DFT results

Calculations on trigonal Mn₂Ga₂S₅ in P3̄m1, no. 164 with r²SCAN+U+rVV10 yield a largest local moment of 4.38 μB, a saturation magnetization of 0.00 T and an energy by which FM order is favored over the best competing order of -30 meV per magnetic atom. With r²SCAN, we obtain for a (001)-oriented orthorhombic Ba₈CdZn₁₅O₂₄ surface in Fmm2, no. 42 a γ_surf of 0.91 J m⁻².